Calculated properties

According to r2SCAN+rVV10, Tl4PbTe3 in I4/mcm has a D_calc of 9.00 g/cm3, a formation energy with respect to competing phases of -15 meV atom⁻¹ and a crystal binding energy relative to isolated atoms of 2.88 eV/atom. As measured, it has a density of 9.161 g/cm³ (tetragonal, calculated from measured lattice parameters, X-ray).
According to r2SCAN+rVV10, Sb1 Te1 Y1 in P4/nmm has a D_calc of 6.71 g/cm3, a crystal binding energy relative to isolated atoms of 4.53 eV/atom and a density of states at the Fermi level of 0.171 per eV per atom.
At the r2SCAN level, In2 La5 Th1 in P4/mmm shows a D_calc of 7.44 g/cm3, a formation energy with respect to competing phases of 40 meV atom⁻¹, a crystal binding energy relative to isolated atoms of 4.14 eV/atom and a density of states at the Fermi level of 1.40 per eV per atom.
At the r2SCAN+rVV10 level, In2 Sc1 Sn4 Y1 in I4/mmm shows a D_calc of 7.16 g/cm3, a formation energy with respect to competing phases of 59 meV atom⁻¹, a crystal binding energy relative to isolated atoms of 3.87 eV/atom and a density of states at the Fermi level of 0.45 per eV per atom.
According to r2SCAN+rVV10, caustic soda (NaOH) in P4/nmm has a D_calc of 2.19 g/cm3, a formation energy with respect to competing phases of 31 meV atom⁻¹ and a crystal binding energy relative to isolated atoms of 3.55 eV/atom. As measured, NaOH (Cmcm) has a density of 2.03 g/cm³ and a cohesive energy of 999.75 kJ/mol (enthalpy of atomisation at 298 K).
At the r2SCAN level, Sc2Fe2Ge2C in C2/m shows a D_calc of 5.77 g/cm3, a formation energy with respect to competing phases of -16 meV atom⁻¹, a crystal binding energy relative to isolated atoms of 5.21 eV/atom and a density of states at the Fermi level of 0.35 per eV per atom.
According to r2SCAN+rVV10, Al3 Cu2 in P-3m1 has a D_calc of 4.79 g/cm3, a formation energy with respect to competing phases of 28 meV atom⁻¹, a crystal binding energy relative to isolated atoms of 4.08 eV/atom and a density of states at the Fermi level of 0.19 per eV per atom.
At the r2SCAN+D4 level, C1 Hg2 N1 S1 in C2/m shows a D_calc of 7.02 g/cm3.